{"formula": "SSc2Se2", "sg": "No. 12", "xc": "r2SCAN", "incompressibility [GPa]": 55}
{"formula": "CoNbO8Sr4", "sg": "No. 65", "xc": "r²SCAN+U", "incompressibility [GPa]": 140}
{"formula": "MgSb4Y2", "sg": "No. 115", "xc": "r²SCAN+rVV10", "incompressibility [GPa]": 60}
{"formula": "L12 AgAu3", "xc": "r2SCAN", "incompressibility [GPa]": 140}
{"formula": "PtRh4", "sg": "No. 71", "xc": "r2SCAN", "incompressibility [GPa]": 282}
{"formula": "Ca3Cu4Ga2", "sg": "No. 12", "xc": "r2SCAN", "incompressibility [GPa]": 61}
{"formula": "C3H8N4O2", "sg": "P21/c", "xc": "r²SCAN+rVV10", "incompressibility [GPa]": 15}
{"formula": "Nb2Ni2Rh", "sg": "No. 127", "xc": "r2SCAN", "incompressibility [GPa]": 233}
{"formula": "CuSc2Se", "sg": "No. 63", "xc": "r2SCAN", "incompressibility [GPa]": 90}
{"formula": "As2CaNi2Zr", "sg": "No. 194", "xc": "r2SCAN", "incompressibility [GPa]": 109}
{"formula": "CsNi(SCN)3", "sg": "P21/c", "xc": "r2SCAN", "incompressibility [GPa]": 16}
{"formula": "Mg6SrZn4", "sg": "No. 187", "xc": "r2SCAN", "incompressibility [GPa]": 45}
{"formula": "CuO7P2Zn", "sg": "No. 2", "xc": "r2SCAN", "incompressibility [GPa]": 126}
{"formula": "B2Cr2Ni", "sg": "No. 71", "xc": "r2SCAN", "incompressibility [GPa]": 216}
{"formula": "RuTaVW", "sg": "No. 216", "xc": "r2SCAN", "incompressibility [GPa]": 264}
{"formula": "Al2Cu3Hf2Pd", "sg": "No. 156", "xc": "r2SCAN", "incompressibility [GPa]": 150}
{"formula": "CCrGaMo", "sg": "No. 187", "xc": "r2SCAN", "incompressibility [GPa]": 180}
{"formula": "Ba2Sr6PdAu", "sg": "Fm-3m", "xc": "r2SCAN", "incompressibility [GPa]": 19}
{"formula": "B4LaNi", "sg": "No. 139", "xc": "r2SCAN", "incompressibility [GPa]": 181}
{"formula": "Ga12Mn", "sg": "No. 229", "xc": "r2SCAN", "incompressibility [GPa]": 67}
{"formula": "As4CoPd", "sg": "No. 10", "xc": "r2SCAN", "incompressibility [GPa]": 130}
{"formula": "TiGa2", "sg": "I41/amd", "xc": "r2SCAN", "incompressibility [GPa]": 117}
{"formula": "(C4H4N2)(C6H2O2F4)", "sg": "No. 2", "xc": "r²SCAN+rVV10", "incompressibility [GPa]": 16}
{"formula": "HfIrV", "sg": "No. 74", "xc": "r2SCAN", "incompressibility [GPa]": 227}